First-principles data

compound, symmetry, method, heat of formation [eV atom⁻¹]
zirconium palladium silicide ZrPdSi4, Amm2, PET-OMat-S (machine-learned potential), -0.27